Simulation summary

DFT (PBE) run on Pt2CuAl (P4/mmm) finished: average DOS within approximately ±0.2 eV of the Fermi level = 0.197 states/eV per atom, average electron speed at the Fermi level = 5.897 10⁵ m/s, orientationally averaged unscreened plasma frequency = 4.061 eV, unscreened plasma energy in the basal plane = 3.553 eV, ω_p ∥ c = 4.921 eV, direction-averaged ρλ = 21.73 10⁻¹⁶ Ω m²
optB88-vdW run on Si2CN (R-3m) finished: average DOS within approximately ±0.2 eV of the Fermi level = 0.151 states/eV per atom, average electron speed at the Fermi level = 11.16 10⁵ m/s
PET-OMAD-S (machine-learned potential) run on Bi2O2Se (I4/mmm), uniaxial [001] strain of -1.5% finished: lowest zone-center optical phonon frequency (negative if imaginary) = 56.60 cm-1
DFT (PBEsol) run on RuCo2NiSi8 (C2/m), external pressure of 9 GPa finished: average DOS within approximately ±0.4 eV of the Fermi level = 0.329 states/eV per atom